Calculated properties

Crystal	System	Method	Remark	Formation energy (E<sub>F</sub> = E<sub>g</sub>/2) [eV]
sodalite-type Mg<sub>4</sub>P<sub>6</sub>N<sub>12</sub>S	v<sub>S</sub>, in the growth limit that most favours this defect	r2SCAN with HSE06 band edges	further charges may be stable	1.56